Simulation summary

Au2Sr2Ba3 (space group C2/m) by r2SCAN -> d ln M/d ln V -0.42
Mn2CuSe4 (space group Fd-3m) by r2SCAN -> d ln M/d ln V 0.77, B 71.8 GPa
AgPt4Pd5 (space group P4/mmm) by r2SCAN -> d ln M/d ln V 8.18, B 199 GPa
Al4ZnV5 (space group P4/mmm) by r2SCAN -> d ln M/d ln V 3.20, B 114 GPa